[r²SCAN+rVV10] YZrSe₃ (#5) (remark: metallic, and in good metals electrons carry most of the heat): B/G ratio = 1.57, longitudinal sound velocity = 4.36 km/s, transverse sound velocity = 2.56 km/s, average elastic wave velocity vm = 2.84 km/s, Debye temperature θD = 287 K, κ_min = 0.61 W/m·K
[r²SCAN] BaPdF₆ (#166): B/G ratio = 2.29, longitudinal sound velocity = 4.19 km/s, transverse sound velocity = 2.20 km/s, average elastic wave velocity vm = 2.46 km/s, Debye temperature θD = 301 K, κ_min = 0.81 W/m·K
[r²SCAN] Ni3Rh2Ir2 (C2/m) (remark: metallic, and in good metals electrons carry most of the heat): B/G ratio = 2.04, longitudinal sound velocity = 5.52 km/s, transverse sound velocity = 3.00 km/s, average elastic wave velocity vm = 3.35 km/s, Debye temperature θD = 429 K, κ_min = 1.2 W/m·K
[r²SCAN] La2PdSi (Amm2) (remark: metallic, and in good metals electrons carry most of the heat): B/G ratio = 2.83, longitudinal sound velocity = 3.60 km/s, transverse sound velocity = 1.77 km/s, average elastic wave velocity vm = 1.98 km/s, Debye temperature θD = 199 K, κ_min = 0.45 W/m·K